Calculated properties

IrPdZnSn(100) slab (No. 119), thickness t = 6.2 Å / HSE06 (remark: doubtful: it includes the strain energy of another functional's geometry) / surface energy per unit area 1.3 J m⁻²
Pd5Au (C2/m), (100) surface, 11.3 Å film / AM05 (remark: doubtful: it includes the strain energy of another functional's geometry) / surface energy per unit area 1.6 J m⁻²
MnAu5Cu6 (Immm), (001) surface, 5.9 Å film / r²SCAN / surface energy per unit area 1.3 J m⁻²
SrFeO2Cl(100) slab (No. 12), thickness t = 9.5 Å / PBEsol (remark: not the ground state) / surface energy per unit area 0.5 J m⁻²
ZrPt2Si2 (P4/nmm), (100) surface, 7.8 Å film / r2SCAN+SOC (remark: doubtful: it includes the strain energy of another functional's geometry) / surface energy per unit area 1.8 J m⁻²
Y2Ni2Te(11-20) slab (No. 187), thickness t = 6.0 Å / r2SCAN+rVV10 / surface energy per unit area 1.4 J m⁻²
Ru5RhPt2(11-20) slab (No. 156), thickness t = 4.1 Å / r2SCAN+SOC (remark: doubtful: it includes the strain energy of another functional's geometry) / surface energy per unit area 2.9 J m⁻²
TlHBr2 (I4/mcm), (100) surface, 7.3 Å film / r²SCAN / surface energy per unit area 0.1 J m⁻²
RhCo(110) slab (No. 99), thickness t = 5.5 Å / r²SCAN (remark: doubtful: it includes the strain energy of another functional's geometry) / surface energy per unit area 2.3 J m⁻²
BaSrMgAs2 (Cmc21), (100) surface, 9.0 Å film / HSE06 / surface energy per unit area 0.8 J m⁻²
RbLiSnCl6(11-20) slab (No. 149), thickness t = 6.5 Å / HSE06 / surface energy per unit area 0.1 J m⁻²
Zr4CuAs(101) slab (No. 124), thickness t = 8.3 Å / r²SCAN / surface energy per unit area 1.7 J m⁻²
Rh5Cu(110) slab (No. 12), thickness t = 10.2 Å / AM05 (remark: doubtful: it includes the strain energy of another functional's geometry) / surface energy per unit area 2.9 J m⁻²
Ca2ZnO3(010) slab (No. 71), thickness t = 14.0 Å / HSE06 / surface energy per unit area 0.6 J m⁻²
LaTiSb2(100) slab (No. 129), thickness t = 12.7 Å / r2SCAN+SOC / surface energy per unit area 1.1 J m⁻²
HfRuPtSi2(100) slab (No. 119), thickness t = 3.9 Å / LDA (remark: doubtful: it includes the strain energy of another functional's geometry) / surface energy per unit area 2.1 J m⁻²